Computed values

DFT-HSE06 gives GdRuO4 (P-1) a calculated band gap of 1.86 eV.